GGA-PBE predicts that LiAgNb2O6 (R3) (+1.2% isotropic strain within the (0001) plane) has a strain energy per atom of 2.827 meV/atom and an average in-plane stress (tensile positive) of 3.157 GPa.
GGA-PBEsol gives ordered Mg0.5Zn0.5O (P3m1) (-1.5% isotropic strain within the (0001) plane) a strain energy per atom of 3.639 meV/atom and an average in-plane stress (tensile positive) of -3.177 GPa.
PET-OMAD-S (machine-learned potential) gives rhombohedral elemental antimony (R-3m) (-1% axial strain in the [11-20] direction) a strain energy per atom of 0.553 meV/atom and a uniaxial tensile stress (negative in compression) of -0.588 GPa.
GGA-PBEsol gives strontium hydride fluoride (F-43m) (+0.75% isotropic strain within the (001) plane) a strain energy per atom of 0.420 meV/atom and an average in-plane stress (tensile positive) of 0.795 GPa.
rigid-ion Morse (force field) gives BaSnO3 (Imma) (+1.6% uniaxial strain along [001]) (remark: doubtful) a strain energy per atom of 2.555 meV/atom and a uniaxial tensile stress (negative in compression) of 3.614 GPa.
PBE0 predicts that ordered WS1.5Se0.5 (Cm) ((100) in-plane biaxial strain of +2%, no out-of-plane cell relaxation) (remark: doubtful: it includes the strain energy of another functional's geometry) has a strain energy per atom of 7.664 meV/atom.
Buckingham (force field) gives brookite TiO2 (Pbca) (+5.4% shear strain between [010] and [001]) a strain energy per atom of 15.20 meV/atom and a shear stress component of 8.498 GPa.
Tersoff (force field) gives wurtzite zinc monoxide (P63mc) (-1% axial strain in the [1-100] direction) a strain energy per atom of 0.491 meV/atom and a uniaxial tensile stress (negative in compression) of -1.271 GPa.
SevenNet-l3i5 (machine-learned potential) gives sodium iridate (C2/m) (uniaxial [100] strain of +2.25%, laterally clamped) a strain energy per atom of 3.105 meV/atom and a uniaxial tensile stress (negative in compression) of 3.748 GPa.
GGA-PBEsol gives HfNbTi2O8 (Cm) (+0.8% isotropic strain within the (100) plane) a strain energy per atom of 1.285 meV/atom and an average in-plane stress (tensile positive) of 2.188 GPa.
MACE-MPA-0 (machine-learned potential) predicts that WCrO4 (Cmmm) (+1.5% uniaxial strain along [001], other dimensions held) (remark: doubtful: it relaxed to a cell whose proportions differ from the given one's by over 8%) has a strain energy per atom of 3.251 meV/atom and a uniaxial tensile stress (negative in compression) of 6.057 GPa.
Stillinger-Weber (force field) predicts that Zn3S2Se (P3m1) ((11-20) in-plane biaxial strain of +2.4%, no out-of-plane cell relaxation) has a strain energy per atom of 13.27 meV/atom and an average in-plane stress (tensile positive) of 4.034 GPa.
PET-OMAD-S (machine-learned potential) predicts that PtGe3Se3Te (P4/mmm) (+1% axial strain in the [110] direction) has a strain energy per atom of 0.304 meV/atom and a uniaxial tensile stress (negative in compression) of 0.459 GPa.
GGA-PBE predicts that In3P2As (Cm) (-2% isotropic strain within the (001) plane) has a strain energy per atom of 8.064 meV/atom and an average in-plane stress (tensile positive) of -2.373 GPa.
MACE-MPA-0+D3(BJ) (machine-learned potential) predicts that ordered HfSn0.5Si0.5O4 (I-4m2) ((100) in-plane biaxial strain of +4.5%, no out-of-plane cell relaxation) has a strain energy per atom of 65.30 meV/atom and an average in-plane stress (tensile positive) of 16.83 GPa.
CHGNet 0.3.0 (machine-learned potential) gives Si2GeO6 (C2) (-1% isotropic strain within the (001) plane) a strain energy per atom of 0.554 meV/atom and an average in-plane stress (tensile positive) of -0.633 GPa.
MACE-MPA-0 (machine-learned potential) gives BaLaCo2O6 (P4/mmm) (-2% biaxial strain in the (001) plane) a strain energy per atom of 4.223 meV/atom and an average in-plane stress (tensile positive) of -2.929 GPa.
GGA-PBE gives a sheet of PtS2 (+1% biaxial strain in its plane) a strain energy per atom of 2.156 meV/atom and a mean in-plane 2D stress (positive = tensile) of 1.067 N/m.
GGA-PBE gives BaPbTi2O6 (Pmm2) ((100) in-plane biaxial strain of +3%, no out-of-plane cell relaxation) a strain energy per atom of 11.26 meV/atom and an average in-plane stress (tensile positive) of 3.868 GPa.
PET-MAD-S 1.6+D3(BJ) (machine-learned potential) predicts that ordered Hf0.5Zr0.5S2 (P-3m1) ((0001) in-plane biaxial strain of +2.4%, no out-of-plane cell relaxation) has a strain energy per atom of 12.82 meV/atom and an average in-plane stress (tensile positive) of 3.648 GPa.
r²SCAN predicts that B3 beryllium monosulfide (uniaxial [001] strain of +1.5%, laterally clamped) has a strain energy per atom of 1.538 meV/atom and a uniaxial tensile stress (negative in compression) of 2.410 GPa.
SevenNet-l3i5 (machine-learned potential) predicts that ordered Ga0.5Al1.5O3 (R3) (-1.2% isotropic strain within the (0001) plane) has a strain energy per atom of 4.244 meV/atom and an average in-plane stress (tensile positive) of -6.360 GPa.
GGA-PBE predicts that ZrGeSi4N8 (R3m) (-1% isotropic strain within the (11-20) plane) has a strain energy per atom of 3.142 meV/atom and an average in-plane stress (tensile positive) of -5.062 GPa.
GFN1-xTB (tight binding) gives ordered Si0.5Ge0.5 (P-3m1) (-4.5% axial strain in the [0001] direction) a strain energy per atom of 19.49 meV/atom and a uniaxial tensile stress (negative in compression) of -5.954 GPa.
rev-vdW-DF2 gives HfSSe (P2/m) (+3% biaxial strain in the (100) plane, other dimensions held) a strain energy per atom of 20.01 meV/atom and an average in-plane stress (tensile positive) of 4.253 GPa.
PET-MAD-S 1.6 (machine-learned potential) predicts that ordered InAl0.5Ga0.5O3 (R3) (-1% isotropic strain within the (0001) plane) has a strain energy per atom of 3.063 meV/atom and an average in-plane stress (tensile positive) of -4.705 GPa.
MACE-MPA-0 (machine-learned potential) predicts that GeSi13 (Cm) (-1.5% isotropic strain within the (001) plane) has a strain energy per atom of 4.390 meV/atom and an average in-plane stress (tensile positive) of -2.295 GPa.
MEAM (force field) predicts that rock-salt columbium carbide ((001) in-plane biaxial strain of +1.6%, no out-of-plane cell relaxation) has a strain energy per atom of 14.03 meV/atom and an average in-plane stress (tensile positive) of 11.33 GPa.
GGA-PBEsol predicts that stannic sulfide (Fd-3m) ((001) in-plane biaxial strain of +1%, no out-of-plane cell relaxation) has a strain energy per atom of 1.302 meV/atom and an average in-plane stress (tensile positive) of 0.852 GPa.
MACE-MPA-0 (machine-learned potential) gives WMoIrPt (Pmm2) (+2% axial strain in the [001] direction) a strain energy per atom of 8.388 meV/atom and a uniaxial tensile stress (negative in compression) of 8.677 GPa.
PET-MAD-S 1.6 (machine-learned potential) gives Ga5AlSb6 (C222) (-1.5% isotropic strain within the (001) plane) a strain energy per atom of 2.915 meV/atom and an average in-plane stress (tensile positive) of -1.125 GPa.
MACE-MPA-0 (machine-learned potential) predicts that Sc2InHf2N5 (R-3m) (+2% uniaxial strain along [11-20], other dimensions held) has a strain energy per atom of 5.419 meV/atom and a uniaxial tensile stress (negative in compression) of 6.278 GPa.